* Al5GaN6 (P31m, no. 157), (10-10) slab, d_slab = 14.1 Å: GGA-PBEsol calculated minimum direct energy gap 2.950 eV
* CdBe4S3Se2 (Cm, no. 8), neutral Va_{Be} center (site 2 of 4), relative to the pure elements, supercell of 30 atoms: r²SCAN formation energy E_f 4.12 eV
* zirconium nitride (ZrN) (P63/mmc, no. 194), (10-10) slab, d_slab = 11.0 Å: GGA-PBEsol average nearest-neighbour interatomic distance 2.241 Å, film thickness measured between the outermost atomic centers 9.480 Å, smallest interatomic separation 2.169 Å
* ordered Sn0.5Ge2.5N4 (Pm, no. 6): GGA-PBEsol mean electronic dielectric constant ε_∞ 5.502
* AuInSn (P3m1, no. 156), (11-20) slab, d_slab = 9.4 Å: GGA-PBE mean density of states in a window of roughly ±0.2 eV centred on E_F 0.418 states/eV per atom
* corundum-type gallium(III) oxide: revPBE (remark: doubtful: it includes the strain energy of another functional's geometry) heat of formation -1.61 eV per atom; vs measured: Ga2O3 (β, C2/m): formation enthalpy = -260.3 kcal/mol, or -2.258 eV/atom (298 K)
* Ba3SrSn4O12 (Pmm2, no. 25): GGA-PBEsol calculated density 6.938 g cm⁻³, average nearest-neighbour interatomic distance 2.190 Å, lattice constant a 5.819 Å, b-axis lattice constant 8.209 Å, unit-cell parameter c 5.845 Å, average bond length from Sr to its 5 closest atoms 2.703 Å
* tin dioxide (SnO2) (Cmmm, no. 65), Ga_{Sn} center (site 2 of 2), doped at 1 in 8, biaxially strained by -2.4% in the (110) plane: GGA-PBE lattice constant a 6.669 Å, b-axis lattice constant 6.870 Å, unit-cell parameter c 3.165 Å, mean distance between the dopant and its 6 nearest neighbours 2.009 Å, change in average atomic volume -0.335 %
* BaNi2PAs (I4mm, no. 107): PET-OMat-S (machine-learned potential) stiffness matrix element C44 33.75 GPa
* HfWO4 (Pmn21, no. 31), (100) slab, d_slab = 6.1 Å: GGA-PBE surface formation energy 0.88 J/m2
* CoNiSi4 (R-3m, no. 166), (11-20) slab, d_slab = 7.5 Å: DFT-LDA WF 5.17 eV
* CuAu-ordered Al0.5Ga0.5N: SevenNet-l3i5 (machine-learned potential) volume 11.2 Å³ per atom
* TaNbN2 (Pmm2), C substituting for N (next to 2 Nb and 4 Ta), 25% C: PW91 mean density of states in a window of roughly ±0.4 eV centred on E_F 0.340 states/eV per atom
* SrHf5 (P2/m), (110) surface, 11.1 Å film: r²SCAN average nearest-neighbour interatomic distance 2.957 Å, film thickness measured between the outermost atomic centers 10.89 Å, smallest interatomic separation 2.752 Å
* M'-yttrium tantalate, (010) slab, d_slab = 16.6 Å: GGA-PBE average nearest-neighbour interatomic distance 1.978 Å, film thickness measured between the outermost atomic centers 15.68 Å, smallest interatomic separation 1.855 Å
* Ba3Zr2O7 (I4/mmm), neutral O vacancy (site 3 of 3), 24-atom cell, from the pure elements: GGA-PBE formation energy E_f 6.03 eV